Computed values

Task: estimate the EAM (force field) result for L10 NiCu (P4/mmm, tetragonal) (+4.5% biaxial strain in the (100) plane).
Answer: energy relative to the unstrained cell 40.88 meV/atom and mean in-plane stress, positive in tension 12.00 GPa

Task: estimate the GGA-PBEsol result for In3AlO6 (R3, rhombohedral) (+1.5% uniaxial strain along [1-100]).
Answer: mean transverse strain -0.501 %

Task: estimate the revPBE result for rock-salt CaSe.
Answer: static dielectric constant 13.1
In experiments on CaSe (Fm-3m), the static permittivity is 7.8.

Task: estimate the GGA-PBEsol result for HfZr2TiO8 (Pm) (-1.2% biaxial strain in the (001) plane).
Answer: lattice constant a 5.270 Å, lattice constant b 3.367 Å, lattice constant c 7.645 Å, density 6.771 g/cm³, mean distance to the nearest neighbour 2.022 Å and shortest distance from Zr to its first shell of neighbours 2.047 Å

Task: estimate the GGA-PBE result for SnGeSi10 (Cm, monoclinic).
Answer: lattice constant a 20.53 Å, lattice constant b 3.947 Å, lattice constant c 6.844 Å, density 2.998 g/cm³, mean distance to the nearest neighbour 2.380 Å and β of the conventional cell 109.4 °

Q: What does GGA-PBE give for IrCS4 (P2_1/c, monoclinic) (+1.5% uniaxial strain along [100], other dimensions held)?
A: The density of states within about 0.4 eV of the Fermi level is 0.138 states/eV per atom.

Task: estimate the RPBE result for BAlN2 (P3m1).
Answer: formation energy -0.78 eV per atom

Task: estimate the HSE06@PBE result for Li2TaNbO6 (R3) (+3% biaxial strain in the (0001) plane).
Answer: calculated band gap 5.94 eV

Q: What does GGA-PBE give for MnGeSb2TeSe4 (Cm, monoclinic)?
A: The formation energy is -0.20 eV per atom.

Q: What does r²SCAN give for VMn (Pm-3m) (remark: doubtful: it includes the strain energy of another functional's geometry)?
A: The formation energy is -0.16 eV per atom.

Q: What does SevenNet-0 (machine-learned potential) give for RuCo2Cu (C2/m, monoclinic) (+3.6% uniaxial strain along [010], other dimensions held) (remark: not the ground state)?
A: The energy relative to the unstrained cell is 11.71 meV/atom and the uniaxial stress, positive in tension is 8.158 GPa.

Q: What does GGA-PBEsol give for FePt2Cu (Pmmm, orthorhombic) (-1% uniaxial strain along [010])?
A: The lattice constant a is 3.592 Å, the lattice constant b is 3.834 Å, the lattice constant c is 3.908 Å, the density is 15.72 g/cm³, the mean distance to the nearest neighbour is 2.627 Å and the shortest distance from Fe to its first shell of neighbours is 2.627 Å.
In the lab, unstrained FePt2Cu (tulameenite, P4/mmm) shows a density of 15.6 g/cm³ (calculated from lattice constants, X-ray cell).

Task: estimate the SCAN result for Cu2MnSn (Cmcm, orthorhombic) (-1.5% biaxial strain in the (100) plane).
Answer: density of states within about 0.2 eV of the Fermi level 0.398 states/eV per atom, spin polarisation near the Fermi level -34.36 % and largest spin moment on one atom 3.894 μB
Measurements on unstrained Cu2MnSn (Heusler, Fm-3m) find an ordered moment of 4.1 μB (for Mn).

Task: estimate the LDA result for CaIn2 (P63/mmc) (+2.4% biaxial strain in the (0001) plane, other dimensions held).
Answer: density of states within about 0.2 eV of the Fermi level 0.205 states/eV per atom, energy relative to the unstrained cell 12.31 meV/atom and mean in-plane stress, positive in tension 3.031 GPa

Q: What does r²SCAN give for Zr2Nb3C2N3 (Cm, monoclinic) (+4.5% uniaxial strain along [100], other dimensions held)?
A: The density of states at the Fermi level is 0.339 states/eV per atom.

Q: What does r²SCAN give for Ta2NbW3 (Cmmm, orthorhombic)?
A: The density of states within about 0.2 eV of the Fermi level is 0.737 states/eV per atom.

Q: What does B3LYP give for sphalerite-type CdTe (+2.4% biaxial strain in the (001) plane)?
A: The calculated band gap is 1.36 eV.
In experiments on unstrained CdTe (sphalerite, F-43m), the band gap is 1.5 eV (at Γ).

Q: What does CHGNet 0.3.0 (machine-learned potential) give for antifluorite Rb2Te?
A: The shear modulus (Hill average) is 3.14 GPa, the Young's modulus (Hill average) is 8.47 GPa, the elastic constant C11 is 15.17 GPa, the elastic constant C12 is 6.31 GPa, the elastic constant C44 is 2.49 GPa and the Poisson's ratio (Hill average) is 0.348.

Task: estimate the PET-MAD-S 1.6 (machine-learned potential) result for HfMoCo2Si2 (Pmc2_1, orthorhombic) (+1.5% biaxial strain in the (001) plane).
Answer: volume 13.5 Å³ per atom

Q: What does LDA give for Cu2CdO4 (Fd-3m)?
A: The density of states within about 0.4 eV of the Fermi level is 0.866 states/eV per atom, the spin polarisation near the Fermi level is 2.14 %, the largest spin moment on one atom is 0.373 μB and the energy relative to the I41/amd structure is 58.72 meV/atom.

Q: What does GGA-PBE give for SrMnSi2 (I4/mmm, tetragonal) (at 4 GPa)?
A: The density of states within about 0.2 eV of the Fermi level is 0.661 states/eV per atom, the spin polarisation near the Fermi level is -29.98 % and the largest spin moment on one atom is 2.111 μB.

Task: estimate the GLLB-SC result for MgO (P4_2/mnm, tetragonal).
Answer: electron effective mass 0.45 electron masses

Task: estimate the GGA-PBE result for PbSi3CGe3 (Pmm2, orthorhombic).
Answer: formation energy 0.35 eV per atom

Task: estimate the LDA result for FeCo2Ni (P3m1, trigonal) (on the lattice of IrCo2Ni).
Answer: density of states within about 0.2 eV of the Fermi level 1.041 states/eV per atom, mean Fermi velocity 2.703 10⁵ m/s, spin polarisation near the Fermi level -65.35 % and largest spin moment on one atom 2.536 μB